Crystal & Space group & Case & Functional & Remark & Surface energy [J/m²] \\
\hline
TaPd & P4/nmm & (100) surface, 9.8 Å film & HSE06 hybrid DFT & doubtful: it includes the strain energy of another functional's geometry & 2.78 \\
Sr$_2$Cu$_2$ZnO$_2$Se$_2$(100) surface & I4/mmm & 6.0-Å-thick slab & PET-MAD-S 1.6+D3(BJ) (machine-learned potential) & - & 1.11 \\
VAlO3 & P21/m & (100) surface, 19.6 Å film & HISS & not the ground state; doubtful: it includes the strain energy of another functional's geometry & 1.74 \\
In-Sn compound In$_5$Sn$_6$ & C2/m & (110) surface plane, 16.2-Å-thick slab & DFT (PBEsol) & - & 0.40 \\
W$_3$MoC$_4$ (tungsten molybdenum carbide) & Imm2 & (100) surface plane, 5.8-Å-thick slab & DFT (PBEsol) & - & 4.06 \\
CrTiHfN$_3$ (chromium titanium hafnium nitride) & P3m1 & (11$\bar{2}$0) surface plane, 7.7-Å-thick slab & r2SCAN meta-GGA & not the ground state; doubtful: it includes the strain energy of another functional's geometry & 2.60 \\
Nb$_2$BAs(11$\bar{2}$0) surface & P6$_3$/mmc & 5.0-Å-thick slab & HSE06 hybrid DFT & doubtful: it includes the strain energy of another functional's geometry & 2.83 \\
CdSn4Te5 & I4/mmm & (110) surface, 9.4 Å film & BEEF-vdW & doubtful: it includes the strain energy of another functional's geometry & 0.26 \\
Zr$_2$TiN (zirconium titanium nitride) & Immm & (010) surface plane, 6.1-Å-thick slab & r2SCAN meta-GGA & - & 1.91 \\
TaMo$_2$N$_3$ (tantalum molybdenum nitride) & P$\bar{3}$1m & (10$\bar{1}$0) surface plane, 4.3-Å-thick slab & HSE06 hybrid DFT & doubtful: it includes the strain energy of another functional's geometry & 2.83 \\
WCrO$_4$ (tungsten chromium oxide) & Cmmm & (010) surface plane, 10.0-Å-thick slab & r2SCAN meta-GGA & not the ground state & 1.00 \\
Ca$_2$Zn$_2$SiGe(11$\bar{2}$0) surface & P$\bar{6}$m2 & 6.3-Å-thick slab & r2SCAN meta-GGA & - & 1.25 \\
Zr-Pt-Pd-In compound ZrPtPdIn & F$\bar{4}$3m & (110) surface plane, 6.9-Å-thick slab & PET-OMAD-S (machine-learned potential) & - & 1.34 \\
Sc-Ir-Pt compound Sc$_2$IrPt & P4/mmm & (110) surface plane, 4.5-Å-thick slab & HSE06 hybrid DFT & doubtful: it includes the strain energy of another functional's geometry & 1.53 \\
scheelite ErCrO$_4$(001) surface & - & 5.6-Å-thick slab & DFT (PBEsol) & - & 0.59 \\
CaZn$_3$Ge$_2$ (calcium zinc germanide) & C2/m & (100) surface plane, 7.2-Å-thick slab & vdW-DF3-opt2 & doubtful: it includes the strain energy of another functional's geometry & 0.87 \\